β-PbO2 (P4_2/mnm, No. 136) by r²SCAN => 1/α at 30.4 nm (TDDFT) 11.6 nm, 1/α at 58.4 nm (TDDFT) 14.2 nm, TD-DFT reflectivity R at λ = 30.4 nm 1.12 %, TD-DFT reflectivity R at λ = 58.4 nm 3.6 %
MoTc2C2 (P6_3/mmc, No. 194) by r²SCAN => 1/α at 30.4 nm (TDDFT) 15.4 nm, 1/α at 58.4 nm (TDDFT) 4.9 nm, TD-DFT reflectivity R at λ = 30.4 nm 0.63 %, TD-DFT reflectivity R at λ = 58.4 nm 32.3 %
SiB (P6_3/mmc, No. 194) by r²SCAN => 1/α at 30.4 nm (TDDFT) 97.6 nm, 1/α at 58.4 nm (TDDFT) 21.9 nm, TD-DFT reflectivity R at λ = 30.4 nm 0.62 %, TD-DFT reflectivity R at λ = 58.4 nm 30.9 %
LiSiB3 (R-3m, No. 166) by r²SCAN => 1/α at 30.4 nm (TDDFT) 123.2 nm, 1/α at 58.4 nm (TDDFT) 22.6 nm, TD-DFT reflectivity R at λ = 30.4 nm 0.33 %, TD-DFT reflectivity R at λ = 58.4 nm 9 %
V2IrC (R-3m, No. 166) by r²SCAN => 1/α at 30.4 nm (TDDFT) 16.0 nm, 1/α at 58.4 nm (TDDFT) 5.5 nm, TD-DFT reflectivity R at λ = 30.4 nm 0.67 %, TD-DFT reflectivity R at λ = 58.4 nm 25.1 %